First-principles data

Formula  System  Method  Remark  Result
isolated Sc⁰–Lu⁰ atom pair  lowest electronic state found, relative to the separate atoms  scalar-relativistic MP2  not checked against measurements  interaction energy (0.45 Å apart) 2679.1 eV; interaction energy (0.5 Å apart) 1903.9 eV; interaction energy (0.6 Å apart) 1033.6 eV; interaction energy (0.7 Å apart) 596.5 eV; interaction energy (0.8 Å apart) 350.6 eV; interaction energy (0.9 Å apart) 208.7 eV
amorphous 3:1:2 indium-gallium-zinc oxide  O atom (neighbours Zn at 1.92 Å (which has 4 O), Zn at 2.08 Å (4 O), In at 2.17 Å (6 O), In at 2.24 Å (5 O); 1.94 Å from the defect) at an O vacancy (charge +2; the missing O was bonded to 2 In and 1 Zn; nearest metals Zn at 2.0 Å, In at 2.3 Å, In at 2.6 Å, Ga at 3.2 Å and Zn at 3.3 Å), 1 eV broadening, energy scale calibrated to ZnO's measured peak  r2SCAN with a full core hole  not checked against measurements; a learned potential made the glass  peak cross-section of the O K-edge absorption (1st of 3 peaks) 1.07 Mb; peak cross-section of the O K-edge absorption (2nd of 3 peaks) 0.69 Mb; peak cross-section of the O K-edge absorption (3rd of 3 peaks) 0.39 Mb
monolayer WS₂ with an adsorbed Ir_3 cluster  lowest flat-lying form  r2SCAN+rVV10  -  shortest Ir-Ir distance within the cluster 2.39 Å; shortest distance to a surface S atom 2.16 Å; net Bader charge on the cluster 0.19 e; net Hirshfeld spin moment on the cluster 0.9 μB; adhesion energy against the free cluster frozen in this shape (positive if bound) 3.56 eV
InP (F-43m) with Be on 1.56% of the In sites (3.1×10²⁰ cm⁻³)  periodic array of neutral dopants, at the undoped r2SCAN+rVV10 lattice, no spin-orbit coupling  LAK on r2SCAN geometries  not checked against measurements  Fermi level below the valence band edge (undoped host with as many holes in rigid bands) 0.106 eV; density of states at the Fermi level (undoped host with as many holes in rigid bands) 4.4e+21 per eV per cm³